{"formula": "amorphous InGaZnO4", "case": "Zn atom (bonded to 4 O; 2.63 Å from the defect) at an O vacancy (charge +2; the missing O was bonded to 2 In, 1 Ga and 1 Zn; nearest metals Ga at 2.1 Å, In at 2.4 Å, Zn at 2.6 Å, In at 2.8 Å and Zn at 3.2 Å)", "xc": "HSE06 on r2SCAN geometries", "remark": "such values missed their lab check; a learned potential made the glass; includes a lasting rearrangement of the glass", "electric quadrupole interaction constant C_Q(⁶⁷Zn) [MHz]": 29.4}
{"formula": "amorphous In-Ga-Zn oxide (In:Ga:Zn = 2:1:1)", "case": "Zn atom (bonded to 5 O; 3.23 Å from the defect) at interstitial H (charge -1; as a hydroxyl; nearest metals Ga at 2.4 Å, Ga at 2.7 Å, In at 2.7 Å, Ga at 2.8 Å and Ga at 3.1 Å)", "xc": "HSE06 on r2SCAN geometries", "remark": "such values missed their lab check; a learned potential made the glass; the structure isn't a minimum in HSE06; it may ionize in a larger cell; metals trap two of the electrons, and in HSE06 such forms are almost never as stable as charge +1", "electric quadrupole interaction constant C_Q(⁶⁷Zn) [MHz]": 17.7}
{"formula": "amorphous In-Ga-Zn-O (In:Ga:Zn = 1:3:6)", "case": "Zn atom (bonded to 4 O; to 5 O without the defect; 2.55 Å from the defect) at an O vacancy (charge +2; the missing O was bonded to 2 Ga and 2 Zn; nearest metals Zn at 2.4 Å, Ga at 2.4 Å, Zn at 2.5 Å, Ga at 3.0 Å and Zn at 3.1 Å)", "xc": "LAK on r2SCAN geometries", "remark": "such values missed their lab check; a learned potential made the glass", "electric quadrupole interaction constant C_Q(⁶⁷Zn) [MHz]": 43.6}
{"formula": "amorphous In-Ga-Zn-O (In:Ga:Zn = 3:1:2)", "case": "Zn atom (neighbours O at 1.93, 1.98 and 2.01 Å; H at 1.68 Å; nearest metal In at 2.98 Å; 1.68 Å from the defect) at interstitial H (charge -1; as H on metal; nearest metals Zn at 1.7 Å, In at 1.9 Å, Ga at 2.4 Å, Zn at 3.2 Å and In at 3.3 Å)", "xc": "HSE06 on r2SCAN geometries", "remark": "such values missed their lab check; a learned potential made the glass; usually not the lowest form at this charge; the sign means little, as η is near 1", "electric quadrupole interaction constant C_Q(⁶⁷Zn) [MHz]": -15.4, "asymmetry parameter of the nuclear quadrupole interaction": 0.89}
{"formula": "amorphous In-Ga-Zn-O (In:Ga:Zn = 1:1:2)", "case": "Zn atom (bonded to 4 O at 1.93 to 2.05 Å) (the lower in coupling of 2 such), defect-free quenched configuration #5", "xc": "HSE06 on r2SCAN geometries", "remark": "such values missed their lab check; a learned potential made the glass", "electric quadrupole interaction constant C_Q(⁶⁷Zn) [MHz]": -14.9}
{"formula": "amorphous In-Zn oxide (In:Zn = 1:3)", "case": "Zn atom (neighbours O at 1.85, 1.90 and 1.91 Å; nearest metal Zn at 3.04 Å; 2.46 Å from the defect) at an O vacancy (charge +2; the missing O was bonded to 2 In and 2 Zn; nearest metals In at 2.2 Å, Zn at 2.5 Å, Zn at 2.5 Å, In at 2.7 Å and In at 3.2 Å)", "xc": "LAK on r2SCAN geometries", "remark": "such values missed their lab check; a learned potential made the glass", "electric quadrupole interaction constant C_Q(⁶⁷Zn) [MHz]": 57.8, "asymmetry parameter of the nuclear quadrupole interaction": 0.18}
{"formula": "amorphous In-Ga-Zn-O (In:Ga:Zn = 1:1:4)", "case": "Zn atom (bonded to 4 O and 1 H; to 4 O without the defect; 1.89 Å from the defect) at an O vacancy holding one H (charge +1; as H on metal; the missing O was bonded to 2 Ga and 1 Zn; nearest metals Zn at 1.9 Å, Ga at 1.9 Å, Ga at 1.9 Å, Ga at 3.2 Å and Ga at 3.4 Å)", "xc": "HSE06 on r2SCAN geometries", "remark": "such values missed their lab check; a learned potential made the glass", "electric quadrupole interaction constant C_Q(⁶⁷Zn) [MHz]": -16.1}
{"formula": "amorphous In-Ga-Zn oxide (In:Ga:Zn = 3:2:1)", "case": "Zn atom (bonded to 4 O; 3.77 Å from the defect) at interstitial H (charge -1; as H on metal; nearest metals In at 1.7 Å, In at 2.0 Å, Ga at 2.6 Å, Ga at 2.7 Å and Ga at 3.5 Å)", "xc": "HSE06 on r2SCAN geometries", "remark": "such values missed their lab check; a learned potential made the glass; usually not the lowest form at this charge", "electric quadrupole interaction constant C_Q(⁶⁷Zn) [MHz]": 23.9}
{"formula": "gallium zinc oxide (amorphous, 1 Ga per 2 Zn)", "case": "Zn atom (bonded to 4 O; 3.73 Å from the defect) at interstitial H (charge -1; as a hydroxyl; nearest metals Ga at 2.3 Å, Zn at 2.3 Å, Zn at 2.4 Å, Zn at 2.6 Å and Zn at 2.7 Å)", "xc": "DFT-r2SCAN", "remark": "such values missed their lab check; a learned potential made the glass; metals trap two of the electrons, and in HSE06 such forms are almost never as stable as charge +1; includes a lasting rearrangement of the glass", "electric quadrupole interaction constant C_Q(⁶⁷Zn) [MHz]": -17.8, "asymmetry parameter of the nuclear quadrupole interaction": 0.88}
{"formula": "amorphous In-Ga-Zn oxide (In:Ga:Zn = 4:2:3)", "case": "Zn atom (neighbours O at 1.93, 1.98, 2.17 and 2.37 Å; H at 1.70 Å; nearest metal Zn at 2.61 Å; 1.7 Å from the defect) at an O vacancy holding one H (charge +1; as H on metal; the missing O was bonded to 1 In, 1 Ga and 2 Zn; nearest metals Zn at 1.9 Å, Zn at 2.0 Å, Ga at 2.9 Å, Ga at 3.0 Å and In at 3.7 Å)", "xc": "DFT-r2SCAN", "remark": "such values missed their lab check; a learned potential made the glass; includes a lasting rearrangement of the glass; the sign means little, as η is near 1", "electric quadrupole interaction constant C_Q(⁶⁷Zn) [MHz]": -17.8, "asymmetry parameter of the nuclear quadrupole interaction": 0.96}